Calculated properties

Y3Ag4Ge2Si2 (Immm)
functional: DFT-r2SCAN
mean Bader basin volume (Y): 16.0 Å³
mean Bader basin volume (Ag): 19.6 Å³
mean Bader basin volume (Ge): 25.4 Å³
mean Bader basin volume (Si): 19.1 Å³

LaNbPt2Sn2 (Pmn21)
functional: r2SCAN shifted to the HSE06 gap
refractive index at long wavelengths: 4.46
electronic permittivity: 19.9
refractive index at 589 nm: 5.41
birefringence at long wavelengths: 0.125
birefringence at 589 nm: 0.374
onset of direct absorption at 1 per μm: 1.13 eV

NpOsPN (P4/nmm, no. 129)
functional: DFT-r2SCAN
mean interband ε2 from 800 to 2500 nm: 18

Cr3Rh5 (Cmmm, no. 65)
functional: DFT-r2SCAN
remark: metallic, and in good metals electrons carry most of the heat
bulk over shear modulus: 1.64
longitudinal sound speed: 6.06 km/s
transverse sound speed: 3.51 km/s
mean sound speed: 3.90 km/s
Debye temperature: 486 K
minimum lattice thermal conductivity: 1.3 W/(m K)

Mg3CuZn2 (Cmcm, no. 63)
functional: DFT-r2SCAN
interband ε2 (3 eV): 5.8
interband ε2 (5 eV): 1.9

HgRh2S4 (Fd-3m, no. 227)
functional: DFT-r2SCAN
mean Bader basin volume (Hg): 24.7 Å³
mean Bader basin volume (Rh): 14.3 Å³
mean Bader basin volume (S): 19.9 Å³

ZrRu3Ga2 (P4/mmm, no. 123)
functional: DFT-r2SCAN
interband ε2 (3 eV): 20
interband ε2 (5 eV): 10

bcc Pb
functional: DFT-r2SCAN
formation energy: 0.04 eV per atom

BiP (C2/m)
functional: r2SCAN+rVV10
unscreened plasma energy of free electrons: 5.67 eV
least unscreened plasma energy over polarisations: 3.60 eV
lowest plasmon: 15.25 eV
plasmonic quality −ε1/ε2 at 633 nm: 0.21
sunlight absorbed by an opaque piece: 38 %
daylight through a 10 nm film: 31 %

Zr2InBi2 (P4/mbm)
functional: r2SCAN+rVV10
interband ε2 (0.5 eV): 55
interband ε2 (0.75 eV): 27
interband ε2 (1 eV): 18
interband ε2 (1.25 eV): 22
interband ε2 (1.5 eV): 25
interband ε2 (2 eV): 22

Ba3SrAu3 (P21/m, no. 11)
functional: DFT-r2SCAN
resistivity times mean free path along worst axis: 56.9 ×10⁻¹⁶ Ω m²

In4Se5S (C2/m)
functional: r2SCAN+rVV10
bulk over shear modulus: 1.91
longitudinal sound speed: 3.77 km/s
transverse sound speed: 2.09 km/s
mean sound speed: 2.33 km/s
Debye temperature: 237 K
minimum lattice thermal conductivity: 0.52 W/(m K)